Calculated properties

- SiO₂ (amorphous, Si-CH₃ coverage 4.1 nm⁻²), etch step (*O)3Si(CH3) + HF(g) + HF(g) → (*O)2SiF(CH3) + *OH + HF(g) (HF breaking the Si-O back bond, with a second HF as the proton's relay), at the silicon atom originally bound to oxygen at 1.61, 1.64 and 1.66 Å and to carbon at 1.84 Å, with the 1.66 Å bond being cleaved, 1.45 nm² slab model: r2SCAN+rVV10 (remark: not checked against measurements; a better way to the gas may need less; may include the release of crowding strain; one patch of a glass that a learned potential made; one site of one small amorphous model) energy required to desorb the volatile reaction product 0.40 eV
- bare a-HfO₂ slab, etch step *OH + *OH → *O + H2O(g) (H2O forming from OH and a neighbouring OH; once the site has reacted with 2 HF), A = 1.19 nm² per surface cell: r2SCAN+rVV10 (remark: not checked against measurements; a better way to the gas may need less; one patch of a glass that a learned potential made) energy of the desorbed gaseous product relative to its adsorbed state 1.12 eV